DFT (PBEsol) predicts that orthorhombic FrCs3Br4 in Cmmm, no. 65 (-2.25% biaxial strain in the (010) plane, other dimensions held) has an energy relative to the unstrained cell of 5.590 meV/atom and a mean in-plane stress, positive in tension of -0.909 GPa.
AK13 predicts that triclinic AgCuIn2Se3S in P1, no. 1 has a hole mass (harmonic mean over directions) of 0.479 m_e.
MACE-MPA-0 (machine-learned potential) predicts that tetragonal CsRbMg2Bi2 in P4mm, no. 99 has a lowest optical phonon at the zone centre (negative if imaginary) of 48.73 cm⁻¹.
hybrid DFT (HSE06) predicts that cubic ScNi4Zn in F-43m, no. 216 has a volume of 13 Å³ per atom.